Q: What does DFT (r2SCAN) give for tetragonal intermetallic Fe3Rh2Pd (space group No. 123)?
A: The electronic DOS at the Fermi energy is 0.65 per eV per atom.